Compound  Symmetry  Theory  Remark  Mixing energy relative to HfIrSb and ZrIrSb in the P-42m structure [meV atom⁻¹]
Hf3Ir4Sb4Zr  P-42m, tetragonal  LAK  doubtful: it includes the strain energy of another functional's geometry  17.01